* calcium bismuth oxide (CaBi2O6) [P-31m, No. 162], biaxial ε∥ = +1%, (0001) plane: HSE06 cell length a 5.558 Å, c-axis lattice parameter 4.989 Å, ρ 6.892 g/cm³, mean nearest-neighbor separation 2.139 Å, d_min(Ca–first shell) 2.438 Å, maximum first-shell bond length around calcium 2.438 Å
* InGaPSb [Pmm2, No. 25]: r2SCAN theoretical band gap 0.25 eV
* Pb3ZnS3Se [P3m1, No. 156]: PBEsol volume per atom 29.6 Å3/atom
* ZrAl3-type Pd3In, biaxial ε∥ = -2%, (100) plane: r2SCAN (remark: doubtful: the average over energy may be far from the value at the Fermi level itself, and can even change the other way) DOS within ~0.2 eV of EF 0.300 states/eV per atom
* Sr3Zn3BiAs2H3 [R3, No. 146]: HSE06 (remark: without LO-TO splitting) highest-frequency Γ mode without LO–TO splitting 1224 1/cm
* Pt3SeS3Te2 [P3m1], -2.4% biaxial strain in the (0001) plane: optB88-vdW theoretical band gap 0.00 eV
* SnSiGe2 [Pmc21]: r2SCAN (remark: without LO-TO splitting) highest-frequency Γ mode without LO–TO splitting 390 1/cm
* BaMnAs [P4/nmm]: HSE06 (remark: doubtful: it relaxed to a cell whose proportions differ from the given one's by over 8%) theoretical band gap 0.00 eV
* ScHAt2 [P6_3/mmc, No. 194]: LDA theoretical band gap 1.70 eV
* intermetallic MgRhCuGa [F-43m, No. 216]: PET-OMAD-S (machine-learned potential) (remark: without LO-TO splitting) highest-frequency Γ mode without LO–TO splitting 311 1/cm
* Cd4BeSeTe4 [I-4m2, No. 119]: r2SCAN+rVV10+SOC volume per atom 30.7 Å3/atom
* lead selenide (Pb5Se7) [C2/m, No. 12], in the unit cell of Sn5Se7: r2SCAN (remark: without LO-TO splitting) highest-frequency Γ mode without LO–TO splitting 162 1/cm
* Pb4S3Se [C2/m, No. 12]: r2SCAN volume per atom 27.3 Å3/atom
* yttrium gallium aluminum nitride (Y2Ga2AlN5) [R-3m, No. 166], in the unit cell of Y2Sc2AlN5: r2SCAN (remark: without LO-TO splitting) highest-frequency Γ mode without LO–TO splitting 629 1/cm
* SbScF6 [R-3]: r2SCAN volume per atom 16.9 Å3/atom
* intermetallic Au2Ag3 [C2/m, No. 12]: rVV10 (remark: doubtful: it includes the strain energy of another functional's geometry) ΔEf -0.04 eV per atom